Computed values

Compound & Symmetry & System & Functional & Work function [eV] & lab value \\
\hline
ScNi2Al & Fm-3m, No. 225 & (110) slab, NM calculation & r2SCAN meta-GGA & 3.95 & - \\
Sc2WOs3 & P-3m1 & (10-10) surface & r2SCAN meta-GGA & 3.35 & - \\
Rh5Bi8 & C2/m & (001) surface & r²SCAN+rVV10 & 4.06 & - \\
LiPtAl2 & Fm-3m, No. 225 & (111) slab & r2SCAN meta-GGA & 3.35 & - \\
HfNbBC & Cmcm & (010) surface & r2SCAN meta-GGA & 5.25 & - \\
CaCuAl & Imma, No. 74 & (211) slab & r2SCAN meta-GGA & 3.11 & - \\
Hf4Nb6InSn4C8 & P2/m & (001) surface & r2SCAN meta-GGA & 4.36 & - \\
ScGe2VSe6 & F222, No. 22 & (001) slab & r²SCAN+rVV10 & 5.22 & - \\
Y4NiS3 & P2/c, No. 13 & (121) slab, NM calculation & r2SCAN meta-GGA & 2.97 & - \\
VRe2 & I4/mmm & (213) surface & r2SCAN meta-GGA & 4.42 & - \\
TiTaFe4Al2 & P4/mmm, No. 123 & (112) slab & r2SCAN meta-GGA & 4.63 & - \\
δ-NbN & - & (001) slab & r2SCAN meta-GGA & 3.00 & NbN (Fm-3m): work function 4.72 eV (MOCVD film, few at.% C and O) \\
Ti2RuOs & Fm-3m, No. 225 & (110) slab & r2SCAN meta-GGA & 4.60 & - \\
V5GaC2 & Immm, No. 71 & (103) slab & r2SCAN meta-GGA & 4.93 & - \\
Mg16Al13 & I-43m & (100) surface & r2SCAN meta-GGA & 3.99 & - \\
Zr2NbGe2 & P4/mbm, No. 127 & (310) slab & r2SCAN meta-GGA & 4.04 & - \\
Sc3PtIn2 & P-3m1, No. 164 & (10-11) slab & r2SCAN meta-GGA & 3.63 & - \\
Pa3O & Immm, No. 71 & (001) slab & r2SCAN meta-GGA & 3.13 & - \\
Ac2SbAs & R-3m, No. 166 & (10-14) slab & r²SCAN+rVV10 & 3.70 & - \\
Ba2Pt2ZnIn & P-4m2, No. 115 & (001) slab & r2SCAN meta-GGA & 1.85 & - \\
NiPdBe & P4/nmm, No. 129 & (103) slab & r²SCAN+rVV10 & 5.06 & - \\
Hf5Pd3 & P63/mcm & (11-22) surface & r2SCAN meta-GGA & 3.89 & - \\
LiTaGa2 & P4/mmm, No. 123 & (101) slab & DFT (PBEsol) & 3.96 & - \\
Ti2Al5Ge & Cmmm, No. 65 & (010) slab & r2SCAN meta-GGA & 4.11 & - \\
TiIrGa5 & P4/mmm, No. 123 & (101) slab & r2SCAN meta-GGA & 4.15 & - \\
Cr2SnO6 & P42/mnm, No. 136 & (101) slab & r2SCAN meta-GGA & 6.58 & - \\
Ta7WSi16 & F222, No. 22 & (103) slab & r2SCAN meta-GGA & 4.72 & - \\
CaPaSb2 & I41/amd, No. 141 & (100) slab & r2SCAN meta-GGA & 3.87 & - \\
Y2RuIr3 & R-3m, No. 166 & (11-23) slab & r2SCAN meta-GGA & 3.90 & - \\
CuAgAl & P2/m, No. 10 & (103) slab & r2SCAN meta-GGA & 4.36 & - \\
Hf2BN & R-3m, No. 166 & (01-15) slab & r2SCAN meta-GGA & 3.70 & - \\
Ho2ScNi2 & R-3 & (11-20) surface, no spin & r2SCAN meta-GGA & 3.03 & - \\